Calculated properties

DFT (r2SCAN) predicts that N5 Sc1 Ti4 (C2/m, no. 12) (rich: N) has a surface energy γ of the lowest-energy face in its most stable termination at the nitrogen-rich limit of 1.48 J/m² and a WF of the most easily formed facet in its most stable termination at the nitrogen-rich chemical potential limit of 2.57 eV.

DFT (r2SCAN) predicts that a (010) slab of monoclinic distrontium silicate has a surface energy γ of 0.9 J/m².

r²SCAN+rVV10 predicts that the (101) surface of SrGe2P2 (P42mc) (remark: may be polar) has a surface energy γ of 0.9 J/m².

DFT (r2SCAN) gives the (100) surface of CePd2Sn3 (Pbcm) a work function Φ of 4.7 eV.

r²SCAN+rVV10 gives Co1 Fe6 (R-3m, no. 166) an atomic volume of 11 A^3/atom.

r²SCAN+rVV10 predicts that Ba1 O8 Si2 U1 (Cmcm, no. 63) has a net magnetization of 0.0 Bohr magnetons per atom.

r²SCANh gives NaLaSn (P63/mmc) an atomic volume of 31 A^3/atom.

r²SCAN+rVV10 predicts that Ag2 Au1 Br6 (P-1, no. 2) has a net magnetization of 0.0 Bohr magnetons per atom.

PBEsol, at the ground state's structure predicts that Gd1 I6 Na3 (P21/c, no. 14) has an estimated EC − E_5d(Ce³⁺) of 1.00 eV.

DFT (r2SCAN) predicts that the neutral point defect Vac_N in Hf1 N3 Sc2 (P-3m1, no. 164) (N-rich limit) has a ΔEf of 4.4 eV.

DFT (r2SCAN) gives the neutral point defect Vac_N in C3 N1 Ta6 (R3, no. 146) (N-rich limit) a ΔEf of 2.5 eV.

DFT (r2SCAN) predicts that barium indium tantalate (Ba2InTaO6) (Fm-3m, no. 225) has an atomic volume of 14 A^3/atom.